Computed values

When Mg$_{4}$Pd$_{3}$Cu [R-3m] is calculated with r²SCAN, the σ$_{abs}$/V for a small spherical nanoparticle in water at λ = 400–700 nm is 30 μm²/μm³ and the σ$_{abs}$/V for a small spherical nanoparticle in water at λ = 700–1350 nm is 1.2 μm²/μm³.

When strontium monogermanide (SrGe) [Cmcm] is calculated with r²SCAN, the calculated energy gap is 0.00 eV.